Computed values

When I transfer from adsorbed MoOI3 to the Mo/Si-terminated tetragonal MoSi2(110) surface to give MoOI2* and I* is calculated with rev-vdW-DF2, the r(Mo···I) of the scissile bond in the transition structure is 3.82 Å, the magnitude of the imaginary vibrational wavenumber at the saddle point, slab kept rigid is 17 cm⁻¹, the net charge on the adsorbate at the saddle point (Bader partitioning) is -1.08 e and the ZPE correction to E_a,fwd is 0.00 eV.